Pt3Ag (Cmmm) by r2SCAN+D3(BJ)-ATM -> electronic density of states near the Fermi level (within about 0.4 eV) 0.814 states/eV per atom
Li2TaNbO4 (P-6m2), 1 + 1 superlattice by PBEsol+DMFT -> largest screened d-shell local moment in the paramagnetic phase 0.000 μ_B, largest instantaneous d-shell magnetic moment 1.510 μ_B
ZrNi2P2 (I4/mmm) by HSE12s -> electronic density of states near the Fermi level (within about 0.2 eV) 0.174 states/eV per atom
ordered Si0.5Ge0.5 (P-6m2), (0001) plane strained biaxially by -0.5% by OFR2 -> strain energy per atom 1.177 meV/atom, mean biaxial stress (tension positive) -1.117 GPa
BeCuGaTe3 (Cm) by PBEsol+D3(BJ) -> calculated lowest direct bandgap 0.799 eV
WMoRuCu (Pmm2) by HSE06 -> calculated electronic band gap 0.0 eV
1T-SnSe2 (P-3m1) by r2SCAN+D3(BJ) (remark: without LO-TO splitting) -> top zone-centre optical mode 251 1/cm
Fe2CoPt3 (P2/m) by HSE06 -> net magnetic moment μ 1.8 μB/atom
Ba3O2S (P-3m1) by r2SCAN -> formation energy per atom -2.6 eV per atom
Zr2V2W3 (R-3m) by HSE06 -> electronic density of states near the Fermi level (within about 0.2 eV) 0.758 states/eV per atom
B4PAsSb2 (Amm2), (010) plane strained biaxially by +0.75% by B3LYP -> calculated lowest direct bandgap 2.001 eV
MgAu2Al (Cm) by PET-OMAD-S (machine-learned potential) -> volume 17 Å³/atom
BaEu4Sc (P4/mmm) by r2SCAN -> volume 43 Å³/atom
Pt4AgTiCu4 (Pmmm), (100) plane strained biaxially by -1.5% by PBEsol -> electronic density of states near the Fermi level (within about 0.2 eV) 0.499 states/eV per atom, strain energy per atom 5.484 meV/atom, mean biaxial stress (tension positive) -4.219 GPa
Ag2ZnSnS4 (I-42m), (110) plane strained biaxially by -1% by HSE06 -> volume 23 Å³/atom
Fe2IrAl3 (P4/mmm) by PBEsol+DMFT -> calculated electronic band gap 0.0 eV